When ZrGeSi₂O₈ [Cmm2, #35] is calculated with DFT (PBE), the directionally averaged hole effective mass (harmonic mean) is 1.774 m0.
We ran rev-vdW-DF2 on WMoO₆ [Pm, #6] ((001)-plane biaxial strain: -2%) (remark: doubtful) and found that its directionally averaged hole effective mass (harmonic mean) is 1.681 m0 and its strain-induced change in total energy is 10.51 meV per atom.
When YFeO₃ [R3c, #161] is calculated with revPBE (remark: doubtful), the directionally averaged hole effective mass (harmonic mean) is 2.246 m0.
We ran optB88-vdW on InBN2 [Pmm2] (remark: doubtful) and found that its directionally averaged hole effective mass (harmonic mean) is 0.500 m0.
When WMoSSe₃ [P3m1, #156] is calculated with rev-vdW-DF2, the directionally averaged hole effective mass (harmonic mean) is 0.911 m0.
We ran DFT (PBE) on LaLuAl₂O₆ [R32, #155] (remark: doubtful) and found that its directionally averaged hole effective mass (harmonic mean) is 0.948 m0.
We ran DFT (PBEsol) on InAlO3 [R3c] and found that its directionally averaged hole effective mass (harmonic mean) is 2.870 m0.
We ran DFT-LDA on Na₃SbSeS₃ [R3m, #160] ((0001)-plane biaxial strain: -2.25%) and found that its directionally averaged hole effective mass (harmonic mean) is 0.866 m0.
We ran PW91 on Pb₃Hf₂TiO₉ [Pm, #6] (remark: doubtful) and found that its directionally averaged hole effective mass (harmonic mean) is 0.563 m0.
We ran GFN1-xTB (tight binding) on Ag₃Cl₂Br [I4/mmm, #139] and found that its directionally averaged hole effective mass (harmonic mean) is 0.665 m0, its G_Hill is 6.51 GPa, its polycrystalline Young's modulus (Hill) is 18.83 GPa, its stiffness matrix element C11 is 70.32 GPa and its stiffness matrix element C12 is 62.55 GPa.
We ran DFT (PBE) on hexagonal BN (P = 0.5 GPa) (remark: doubtful) and found that its directionally averaged hole effective mass (harmonic mean) is 0.935 m0.
We ran DFT-LDA on Hf₂SnSiO₈ [I-4m2, #119] and found that its directionally averaged hole effective mass (harmonic mean) is 3.463 m0.
We ran DFT (PBE) on Sn₄Hf₃GeN₈ [Pm, #6] ((100)-plane biaxial strain: +0.5%) and found that its directionally averaged hole effective mass (harmonic mean) is 0.610 m0.
When Sc₂YAlO₆ [P-6m2, #187] is calculated with DFT (PBEsol) (remark: doubtful), the directionally averaged hole effective mass (harmonic mean) is 2.715 m0.
We ran DFT (PBEsol) on Ag3NaS2 [Ibam] (on the lattice of Ag3CuS2) and found that its directionally averaged hole effective mass (harmonic mean) is 0.422 m0.
When GeCSi₂O₈ [P3, #143] (P = 15 GPa) is calculated with r2SCAN meta-GGA, the directionally averaged hole effective mass (harmonic mean) is 1.708 m0.